Calculated properties

We ran DFT-PBEsol on CdIn4P4Se (space group R3m) and found that its directionally averaged hole effective mass (harmonic mean) is 0.118 m_e, its G_VRH is 28.13 GPa, its modulus of elasticity (Hill average) is 73.53 GPa, its second-order elastic constant C11 is 107.7 GPa and its second-order elastic constant C12 is 43.88 GPa. When GeMg3O8Zn3 (space group C2/m) is calculated with MVS (remark: doubtful), the directionally averaged hole effective mass (harmonic mean) is 0.857 m_e. When LaNbO6Sr2 (space group R-3) is calculated with WC (remark: doubtful), the directionally averaged hole effective mass (harmonic mean) is 2.977 m_e. When Cd6O8Sn (space group Fm-3m) is calculated with DFT-r2SCAN, the directionally averaged hole effective mass (harmonic mean) is 0.814 m_e. We ran LMBJ on Ag2CsNaSe2 (space group P-3m1) and found that its directionally averaged hole effective mass (harmonic mean) is 0.357 m_e. We ran SCAN+rVV10 on Br2Cl2MgRb2 (space group I4/mmm) and found that its directionally averaged hole effective mass (harmonic mean) is 1.831 m_e. When LiLaS2 (space group R3m) is calculated with vdW-DF-C09, the directionally averaged hole effective mass (harmonic mean) is 0.739 m_e. We ran DFT-r2SCAN on Br2ClHRb4 (space group P2/m) (remark: doubtful) and found that its directionally averaged hole effective mass (harmonic mean) is 4.984 m_e. We ran DFT-r2SCAN on Ag2SSe3SiSr (space group P1) and found that its directionally averaged hole effective mass (harmonic mean) is 0.367 m_e. We ran DFT (LDA) on Al3Ga2P3Sb2 (space group Imm2) and found that its directionally averaged hole effective mass (harmonic mean) is 0.196 m_e. We ran r2SCAN+SOC on Al4InSb5 (space group Imm2) and found that its directionally averaged hole effective mass (harmonic mean) is 0.172 m_e. When Hf2SSe3 (space group Pm) is calculated with mTASK, the directionally averaged hole effective mass (harmonic mean) is 0.335 m_e. We ran DFT-r2SCAN on Sc2ZnO4 (space group R3m) and found that its directionally averaged hole effective mass (harmonic mean) is 1.118 m_e. When Br3PbTl (space group R3c) is calculated with DFT-PBEsol, the directionally averaged hole effective mass (harmonic mean) is 0.422 m_e, the G_VRH is 4.28 GPa, the modulus of elasticity (Hill average) is 12.03 GPa, the second-order elastic constant C11 is 29.52 GPa, the second-order elastic constant C12 is 21.90 GPa and the second-order elastic constant C13 is 18.84 GPa. We ran DFT-r2SCAN on Ba4Se3Te (space group Pmmm) and found that its directionally averaged hole effective mass (harmonic mean) is 0.516 m_e. We ran HSE06+D3(BJ) on Ga4SSe5 (space group Cm) (remark: doubtful) and found that its directionally averaged hole effective mass (harmonic mean) is 0.549 m_e. When CaSiTe4Zn (space group I-4) is calculated with HLE17, the directionally averaged hole effective mass (harmonic mean) is 1.077 m_e. When BrC2KN2 (space group C2/m) is calculated with DFT-PBEsol, the directionally averaged hole effective mass (harmonic mean) is 2.500 m_e, the G_VRH is 2.77 GPa, the modulus of elasticity (Hill average) is 7.59 GPa, the ν (Hill average) is 0.371 and the polycrystalline longitudinal sound velocity is 2.634 km/s. We ran DFT (LDA) on C6Si5Sn (space group C222) and found that its directionally averaged hole effective mass (harmonic mean) is 0.521 m_e. When As2BaHgSr (space group Cmc2_1) is calculated with DFT-r2SCAN, the directionally averaged hole effective mass (harmonic mean) is 0.214 m_e. We ran DFT-r2SCAN on Ga3InN5Sc (space group Imm2) and found that its directionally averaged hole effective mass (harmonic mean) is 0.525 m_e and its highest Γ-point phonon frequency of the simulation cell is 667.4 cm-1. We ran DFT-r2SCAN on BaLu2O4 (space group Fd-3m) and found that its directionally averaged hole effective mass (harmonic mean) is 1.441 m_e. When Mg4S3Te (space group Cm) is calculated with DFT-PBEsol (remark: doubtful), the directionally averaged hole effective mass (harmonic mean) is 0.610 m_e. We ran TASK on FrLuTe2 (space group P6_3/mmc) and found that its directionally averaged hole effective mass (harmonic mean) is 0.471 m_e. When I4MgV (space group R-3m) is calculated with r2SCAN+D3(BJ), the directionally averaged hole effective mass (harmonic mean) is 3.829 m_e and the largest atomic spin magnetic moment is 2.823 Bohr magnetons. We ran LMBJ on BCl2O3RbZn2 (space group R32) and found that its directionally averaged hole effective mass (harmonic mean) is 2.512 m_e. When magnesium tantalate (space group C2/m) is calculated with DFT-r2SCAN (remark: doubtful), the directionally averaged hole effective mass (harmonic mean) is 2.835 m_e. When AlGaHgS3Se (space group P1) is calculated with DFT (LDA), the directionally averaged hole effective mass (harmonic mean) is 0.356 m_e, the G_VRH is 24.41 GPa, the modulus of elasticity (Hill average) is 62.19 GPa, the ν (Hill average) is 0.274 and the polycrystalline longitudinal sound velocity is 3.932 km/s. When lithium aluminum disulfide (space group I-42d) is calculated with r2SCAN+rVV10, the directionally averaged hole effective mass (harmonic mean) is 0.742 m_e. When S2TeZn3 (space group I-4m2) is calculated with DFT-PBEsol (remark: doubtful), the directionally averaged hole effective mass (harmonic mean) is 0.269 m_e. We ran DFT (LDA) on AlCaCl5FIn (space group P1) and found that its directionally averaged hole effective mass (harmonic mean) is 0.894 m_e and its ΔH_mix relative to CaInAlF6 (P312) and CaInAlCl6 (P312) is -17.08 meV atom⁻¹. When Pb4SeS2Te (space group Cmmm) is calculated with DFT-r2SCAN (remark: doubtful), the directionally averaged hole effective mass (harmonic mean) is 0.118 m_e.